Computed values

crystal; case; functional; remark; lower-bound estimate of lg[R(Cu(111))/R(fluorinated HfO2)], T = 150 °C; lower-bound estimate of lg[R(Cu(111))/R(fluorinated HfO2)], T = 250 °C; lower-bound estimate of lg[R(Cu(111))/R(fluorinated HfO2)], T = 350 °C; upper limit of log10[r(Cu(111))/r(F-terminated HfO2)] at 150 °C; upper limit of log10[r(Cu(111))/r(F-terminated HfO2)] at 250 °C; upper limit of log10[r(Cu(111))/r(F-terminated HfO2)] at 350 °C
clean Cu(111) against amorphous HfO2 bearing 6.7 F/nm²; initial uptake of methoxo(methyl)bis(methylcyclopentadienyl)hafnium with no inhibitor, p_precursor = 10 Pa; transition-state theory on optB88-vdW//r2SCAN+rVV10 (no better than guessing on published processes); "r2SCAN+rVV10 missed its lab check on sticking probabilities; first steps on ideal surfaces, not a film's selectivity; one patch of a glass that a learned potential made; the limits are for a further step that takes 1 s or no time; the slab has a lower form; this approach missed its lab check on selectivity; uptake on Cu(111) may be too high; uptake on fluorinated HfO2 is rough"; -10.3; -9.7; -9.2; -2.1; 3.1; 4.7